Simulation summary

SevenNet-0 (machine-learned potential) predicts that calcium metatantalate (P4₂/mnm, no. 136) has an elastic stiffness c44 of 47.23 GPa, a Voigt-Reuss-Hill Poisson ratio ν_VRH of 0.320, a vL (polycrystal) of 6.117 km s⁻¹, a transverse wave speed cT in a polycrystalline solid of 3.149 km s⁻¹ and a θD from elastic constants of 447.0 K.
PBE predicts that K3Cl2Br (P-3m1) has a softest optical mode frequency at q = 0 (negative if unstable) of 76.24 cm-1, a direction-averaged optical dielectric constant of 2.632, a n∞ (orientational average) of 1.622 and a Δn (ne − no) of 0.000.
GFN1-xTB (tight binding) predicts that Ge₆Si₅Sn (Pmm2, no. 25) has a K0 of 75 GPa.
GFN1-xTB (tight binding) gives CGe₅Si₄Sn₂ (Cm, no. 8) a cell volume per atom of 21.7 Å^3/atom.
r2SCAN gives BiLiO₆Te (Imma, no. 74) a cell volume per atom of 15.4 Å^3/atom.
PBE0@PBE predicts that a sheet of Sn2ZrPtS4Se4 (+0.75% uniaxial strain in its plane, at right angles to a shortest lattice vector) has a theoretical direct band gap of 1.861 eV.
PBEsol gives FeNiPdPt (Pmmm, no. 47) ((010)-plane biaxial strain: -1.5%) a magnetic moment of 1.16 μ_B/atom.
PBEsol gives Al₃As₃Ga₄N₄ (Cm, no. 8) (at the lattice parameters of Ga₄Al₃N₄P₃) a N(E) within ~0.4 eV of EF of 0.069 states/eV per atom.
PBEsol predicts that GeSiTe₈Zr₂ (Pmmm, no. 47) has a heat of formation of -0.22 eV per atom.
SevenNet-l3i5 (machine-learned potential) predicts that PSe₃Y₄ (Pm-3m, no. 221) has a K0 of 84 GPa.
r2SCAN predicts that a sheet of InSe (-1.6% uniaxial strain in its plane, at right angles to a shortest lattice vector) has a VBM depth below vacuum of 6.26 eV.
optB88-vdW gives ordered In₀.₅Ga₀.₅P (P3m1, no. 156) (remark: doubtful: it includes the strain energy of another functional's geometry) a heat of formation of -0.28 eV per atom.
GFN1-xTB (tight binding) predicts that 15R-silicon carbide has a hole conductivity effective mass (directional harmonic mean) of 0.917 mₑ. Experiment gives SiC (phase not stated) a hole mass of 1 m_e.
PET-MAD-S 1.6 (machine-learned potential) gives Br₇Ga₄ (R-3m, no. 166) ((0001)-plane biaxial strain: +1.5%) a cell volume per atom of 33.1 Å^3/atom.
HSE06 gives ordered Mg₀.₇₅Zn₀.₂₅O (C2/m, no. 12) (C2/m ordered phase, 42% dissimilar pairs) a theoretical energy gap of 4.81 eV.
EAM (force field) predicts that AgAuPd₂ (Fm-3m, no. 225) (remark: without LO-TO splitting) has a maximum zone-center phonon frequency (no LO-TO splitting) of 165 cm-1.